DFT results

Compound	System	Theory	Remark	Result
gas-phase adduct of TiF4 with CH3CH2OH preceding protonolysis to Ti(CH3CH2O)F3 and HF	total electron spin 0	ωB97X-D3(BJ)	-	Ti-F internuclear distance for the bond broken in going from reactants to products 1.77 angstrom; Mayer bond order of the Ti–F bond broken in the reaction 0.91; H-O internuclear distance for the bond broken in going from reactants to products 0.97 angstrom; Mayer bond order of the H–O bond broken in the reaction 0.95; separation of the titanium and oxygen atoms between which the reaction forms a bond 2.24 angstrom; Mayer bond order for the titanium–oxygen bond established in the course of the reaction 0.28
the gas-phase insertion TiF4 + GeH2 → Ti(GeH2F)F3	-	ωB97X-D3(BJ)	the bond is only partly broken in the product	interatomic distance of the former Ti–F bond in the product 2.09 angstrom; Mayer's bond order for the ruptured titanium-fluorine bond in the reaction product 0.35; Ti-Ge distance in the product (new bond) 2.52 angstrom; Mayer bond index for the Ti-Ge bond formed in the product 0.87; Ge-F distance in the product (new bond) 1.90 angstrom; Mayer bond index for the Ge-F bond formed in the product 0.54